Computed values

r2SCAN gives the (100) surface plane of RhCo2 in #129 (d_slab = 6.5 Å) a magnetization M of 1.6 μB/atom. HSE06+D3 gives OsHBr6 in #12 an atomic volume of 30 Å3/atom. mBJ predicts that a S dopant on a Sb site in ordered AlP0.5Sb0.5 in #122 (1/10 substitution) has a computed largest gap near E_F of 1.782 eV and a computed energy gap between occupied and unoccupied states of 0.000 eV. PET-OMAD-S (machine-learned potential) predicts that Nb11Mo in #65 has a bulk elastic modulus of 155 GPa. vdW-DF3-opt2 predicts that the (110) surface of Zr2TiNbN4 in P4mm (8.9 Å film) has a work function Φ of 3.0 eV. HSE06 predicts that TiNbSi in #46 has a density of states within about 0.4 eV of the Fermi energy of 0.465 states/eV per atom. r2SCAN predicts that a two-dimensional crystal of ordered GaTe0.25Se0.25S0.5 has a unit-cell edge length a of 3.770 Å, a unit cell dimension b of 6.486 Å and a distance between the outermost atomic planes of 5.016 Å. LDA gives RbLiHgF6 in #149 a computed bandgap energy of 0.0 eV.